DFT results

1. Al-substituted Si dangling bond with N_2O back-bonds near the Si4O5N2/Si(001) interface, within non-crystalline Si4O5N2, 4.1 Å from interface no. 1: HISS (remark: one site in one model; shallow levels aren't counted) q for all EF within the Si band gap 0.00 e